Within DD-r2SCAN, O-site N in HfZrO4 in Pc (O site, 1 Hf + 2 Zr neighbours at a mean 2.11 Å, net moment 0 μB at charge +3 and 1 μB at charge +2, metastable form at charge +2) (remark: it has rearranged away from the named sites; a lower electronic state was found; the host also self-traps holes; such values missed their lab check) is found to have a vertical photoionization energy for hole emission from charge state +3 of 5.66 eV.
Within DD-r2SCAN, W on Hf's site next to interstitial H in monoclinic HfO2 in P21/c (net spin 2 μB at charge -1 and 1 μB at charge -2, in a metastable form at charge -2) (remark: such values missed their lab check) is found to have a vertical electron photoionization energy of the defect in charge state -2 of 1.74 eV.
A Mg–vacancy defect pair (Mg_Ga–V_Ga) in beta-Ga2O3 in C2/m (at Ga sites with 4 O neighbors (average 1.84 Å) and 4 O neighbors (average 1.84 Å), spin moment 2 μB in the +2 charge state and 1 μB in the +1 charge state) was studied in r2SCAN (remark: the same atoms are lower as another defect; one charge would lose its carrier to a band; the host also self-traps holes; such energies were too low in their lab check), where its vertical photoionization energy for hole emission from charge state +2 equals 0.96 eV.
Al-site Ta in wurtzite AlN (net magnetization 2 μB (q = 0), 3 μB (q = -1)) was studied in HSE06 (remark: such energies were too low in their lab check), where its vertical electron photoionization energy of the defect in charge state -1 equals 1.49 eV and its vertical emission energy for radiative hole capture at charge state -1 equals 4.11 eV.